Computed values

reaction Ru(acac)3* → Ru(acac)2* + acac* on Al-terminated RuAl(100) precovered with 11.2 H per nm², 1.61 nm² cell, acac: acetylacetonate
functional: rev-vdW-DF2
Ru-O distance in the transition state (breaking bond): 3.24 Å
magnitude of the transition state's imaginary frequency (rigid slab): 100 cm-1
net Bader charge on the adsorbate in the transition state: -2.46 e
zero-point correction to the forward barrier: -0.02 eV